{"compound": "a free-standing (001) film of 6 cation layers cut from monoclinic (P21/c) ZrO2", "system": "with 1 × (O replaced by NH) on each face per 27 Å² cell", "method": "r2SCAN+rVV10", "remark": "not checked against measurements; sensitive to the arrangement of H", "vacuum-level difference ΔE_vac between the two sides (absolute value) [eV]": 0.00, "ionisation energy minus that of the adsorbate-free film (taken from the bulk valence band edge, mean of both sides) [eV]": -0.97}
{"compound": "free-standing (-101) slab of monoclinic (P21/c) Hf0.5Zr0.5O2 with 8 cation layers", "system": "cations ordered in alternating Hf and Zr planes, 1 NH3 per surface, in-plane cell area 35 Å²", "method": "PBEsol on r2SCAN+rVV10 geometries", "remark": "not checked against measurements; sensitive to the arrangement of H", "vacuum-level difference ΔE_vac between the two sides (absolute value) [eV]": 0.00}
{"compound": "free-standing HfO2 slab (parent phase: tetragonal P42/nmc, orientation: (100), cation layers: 8)", "system": "2 adsorbed H2O per face per 37 Å² surface unit cell, indices based on a 3.6 × 3.6 × 5.2 Å unit cell", "method": "r2SCAN+rVV10", "remark": "not checked against measurements; sensitive to the arrangement of H", "vacuum-level difference ΔE_vac between the two sides (absolute value) [eV]": 0.01}
{"compound": "a free-standing (11-20) film of 6 cation layers cut from α (corundum, R-3c) Al2O3", "system": "indexed on a 4.8 × 4.8 × 13.0 Å cell, with 2 × (O replaced by NH) on each face per 36 Å² cell", "method": "r2SCAN+rVV10", "remark": "not checked against measurements; sensitive to the arrangement of H", "vacuum-level difference ΔE_vac between the two sides (absolute value) [eV]": 0.00, "ionisation energy minus that of the adsorbate-free film (taken from the bulk valence band edge, mean of both sides) [eV]": -2.19}
{"compound": "a free-standing (100) film of 6 cation layers cut from rutile (P42/mnm) TiO2", "system": "2×2 cell, with 3 H2O taken up on each face per 54 Å² cell", "method": "PBEsol on r2SCAN+rVV10 geometries", "remark": "not checked against measurements; sensitive to the arrangement of H", "vacuum-level difference ΔE_vac between the two sides (absolute value) [eV]": 0.00}